Computed values

Q: What does r2SCAN+U+rVV10 shifted to the HSE06 gap give for K₂NiI₂Br₂ [Fmmm, No. 69]?
A: The zero-frequency electronic birefringence Δn(0) is 0.222 and the birefringence Δn at 589 nm is 0.300.